1. clean monoclinic ZrO2(-111) surface, Si atom (bonded to 3 H and Si, and to O of the surface) of intact adsorbed Si2H6, adsorption density 0.75 nm⁻²: HSE06 ΔSCF on r2SCAN+rVV10 geometries (remark: its lab check passed, but had no case like this; at best metastable, as a reacted form is lower) Si 2p3/2 binding energy (referenced to the vacuum level of the adsorbate-free surface, calibrated to one measured line) 105.69 eV
2. bare NiSi(010), in the setting Pnma, whose b is the shortest axis, surface Si atom (bonded to 4 Ni and Si, and to N of the adsorbate; 0.1 Å above the adsorbate-free surface's top heavy atom; one of 2 alike) beside intact adsorbed Hf(NEtMe)4, coverage 0.44 per nm²: PBEsol ΔSCF on r2SCAN+rVV10 geometries (remark: its lab check passed, but had no case like this; the thin slab distorts; the surface is metastable, as it has a lower form) EB(Si 2p3/2) (EF = 0, calibrated to one experimental line) 99.91 eV, Si 2p3/2 relative binding energy (substrate line set to zero) 0.15 eV
3. beta-Si3N4 (0001) (clean surface), Si atom (bonded to 2 H and 2 N, and to N of the surface) of intact adsorbed SiH2(NHtBu)2, adsorption density 0.67 nm⁻²: PBEsol ΔSCF on r2SCAN+rVV10 geometries (remark: its lab check passed, but had no case like this; the surface is metastable, as it has a lower form; partly dissociated, with a bond stretched by over 18%; at best metastable, as a reacted form is lower) Si 2p3/2 binding energy (referenced to the vacuum level of the adsorbate-free surface, calibrated to one measured line) 106.60 eV, Si 2p3/2 relative binding energy (substrate line set to zero) -0.12 eV
4. beta-Ga2O3 (010) (clean surface), Si atom (in C4H12NSi; bonded to N and 2 C, and to O of the surface) of reacted SiMe2(NMe2)2 (split into C4H12NSi (on Ga and O) and C2H6N (on Ga)), adsorption density 0.73 nm⁻²: PBEsol ΔSCF on r2SCAN+rVV10 geometries (remark: its lab check passed, but had no case like this; the surface is metastable, as it has a lower form; other products may be lower) Si 2p3/2 binding energy (referenced to the vacuum level of the adsorbate-free surface, calibrated to one measured line) 107.56 eV
5. bare Si0.5Ge0.5(100) in the p(2×2) buckled-dimer reconstruction, surface Si atom (bonded to Si and 2 Ge, and to O of the adsorbate; 4.2 Å below the adsorbate-free surface's top heavy atom) beside reacted RuO4 (split into ORu (on Ge and Si), 2 × O (on Ge and Si) and O (on Si)), adsorption density 0.82 nm⁻²: PBEsol ΔSCF on r2SCAN+rVV10 geometries (remark: its lab check passed, but had no case like this; one random arrangement of the alloy; other products may be lower) Si 2p3/2 binding energy (referenced to the vacuum level of the adsorbate-free surface, calibrated to one measured line) 105.03 eV, Si 2p3/2 relative binding energy (substrate line set to zero) 0.74 eV
6. bare Co(0001), Si atom (in SiH2; bonded to 2 H, and to 3 Co of the surface) of the adsorbed product of the step SiH2Cl* → SiH2* + Cl* (earlier: SiH2Cl2 dissociates at its bond to Cl), coverage 1.19 per nm²: PBEsol ΔSCF on r2SCAN+rVV10 geometries (remark: its lab check passed, but had no case like this; the product may have lower forms) EB(Si 2p3/2) (EF = 0, calibrated to one experimental line) 99.35 eV
7. hydroxyl-covered m-HfO2(-111) with terminal OH at 2.3/nm², bridging OH at 2.3/nm² and H2O at 2.3/nm², Si atom (in Cl4Si2; bonded to Cl and Si, and to 2 O of the surface) of reacted Si2Cl6 (split into Cl4Si2 (on O) and 2 × Cl (on Hf)), adsorption density 0.76 nm⁻²: HSE06 ΔSCF on r2SCAN+rVV10 geometries (remark: its lab check passed, but had no case like this; other products may be lower) Si 2p3/2 binding energy (referenced to the vacuum level of the adsorbate-free surface, calibrated to one measured line) 107.31 eV
8. AlN (0001) face with adsorbed fluorine (F/top-layer Al atomic ratio = 0.75), Si atom (bonded to 4 H) of intact adsorbed SiH4, adsorption density 1.00 nm⁻²: HSE06 ΔSCF on r2SCAN+rVV10 geometries (remark: its lab check passed, but had no case like this; the slab has an unscreened polarization field; the slab's own field lowers the top's lines by roughly 0.55 eV against the substrate's; a bond of the surface opens) Si 2p3/2 binding energy (referenced to the vacuum level of the adsorbate-free surface, calibrated to one measured line) 107.14 eV
9. hydroxylated wurtzite ZnO(10-10), with 3.0 terminal OH, 3.0 bridging OH and 3.0 H2O per nm², Si atom (in Cl5Si2; bonded to 2 Cl and Si, and to O of the surface) of the adsorbed product of the step O-H* + Si2Cl6 → O-Si(SiCl3)Cl2* + HCl (SiCl3 = trichlorosilyl), coverage 0.75 per nm²: r2SCAN ΔSCF on r2SCAN+rVV10 geometries (remark: its lab check passed, but had no case like this; the product may have lower forms) Si 2p3/2 binding energy (referenced to the vacuum level of the adsorbate-free surface, calibrated to one measured line) 107.03 eV
10. (2×1)-reconstructed Si(100) surface with each dimer atom capped by one F, surface Si atom (bonded to 3 Si, and to Ru of the adsorbate; 2.6 Å below the adsorbate-free surface's top heavy atom) beside reacted RuO4 (split into O2Ru (on Si) and 2 × O (on Si)), adsorption density 0.85 nm⁻²: PBEsol ΔSCF on r2SCAN+rVV10 geometries (remark: its lab check passed, but had no case like this; other products may be lower) Si 2p3/2 binding energy (referenced to the vacuum level of the adsorbate-free surface, calibrated to one measured line) 105.73 eV, Si 2p3/2 relative binding energy (substrate line set to zero) 0.09 eV
11. bare CoSi2(111), ending in a Si-Co-Si trilayer, surface Si atom (bonded to 3 Co and 3 Si, and to Ta of the adsorbate; level with the adsorbate-free surface's top heavy atom) beside intact adsorbed TaF5, coverage 0.91 per nm²: PBEsol ΔSCF on r2SCAN+rVV10 geometries (remark: its lab check passed, but had no case like this; partly dissociated, with a bond stretched by over 18%) EB(Si 2p3/2) (EF = 0, calibrated to one experimental line) 98.92 eV, Si 2p3/2 relative binding energy (substrate line set to zero) -0.66 eV
12. bare Mo(110), Si atom (bonded to F and 3 C) of intact adsorbed SiMe3F, coverage 0.89 per nm²: r2SCAN ΔSCF on r2SCAN+rVV10 geometries (remark: its lab check passed, but had no case like this; at best metastable, as a reacted form is lower; the hole is probably overscreened in this small cell) EB(Si 2p3/2) (EF = 0, calibrated to one experimental line) 102.02 eV
13. clean Al(111), Si atom (in SiH2; bonded to 2 H, and to 2 Al of the surface) of the adsorbed product of the step SiH3* → SiH2* + H* (earlier: SiH4 dissociates at its bond to H), adsorption density 0.91 nm⁻²: PBEsol ΔSCF on r2SCAN+rVV10 geometries (remark: its lab check passed, but had no case like this; the product may have lower forms) EB(Si 2p3/2) (EF = 0, calibrated to one experimental line) 99.01 eV
14. Ru(0001)-(1×1)-H with H in all fcc hollows, Si atom (in a molecule with no bond to the surface; bonded to N and 3 C) of intact adsorbed SiMe3(NMe2), adsorption density 0.99 nm⁻²: RPBE ΔSCF on r2SCAN+rVV10 geometries (remark: its lab check passed, but had no case like this; the hole is probably overscreened in this small cell) EB(Si 2p3/2) (EF = 0, calibrated to one experimental line) 100.22 eV